Simulation summary

According to r²SCAN, the nitrogen-vacancy–oxygen complex near the interface of Si3N4-capped polar Al0.25Ga0.75N (1.2 Å into the amorphous Si3N4 from interface 1, the metal face, (0001), of Al0.25Ga0.75N against Si3N4) (remark: one site in one model; not checked against measurements) has an energy change upon passivation, with atoms supplied by or released as O2 molecules and the Fermi energy at the center of the Al0.25Ga0.75N bandgap (negative when exothermic) of -6.09 eV and a passivation reaction energy (negative if exothermic) from H2O, releasing H2 (Fermi level at mid-gap of Al0.25Ga0.75N) of -3.60 eV.
According to HISS, a Si dangling bond (backed by three O) with added O near the interface of SiO2 on Si0.5Ge0.5(001) strained to Si (3.2 Å into the amorphous SiO2 from interface 2) (remark: one site in one model; the site was built around H, so may be tight; a lower structure may be missing; the passivant also bonds to other atoms; not checked against measurements) has an energy change upon passivation, with atoms supplied by or released as O2 molecules and the Fermi energy at the center of the Si0.5Ge0.5 bandgap (negative when exothermic) of -4.88 eV and a passivation reaction energy (negative if exothermic) from H2O, releasing H2 (Fermi level at mid-gap of Si0.5Ge0.5) of -2.12 eV.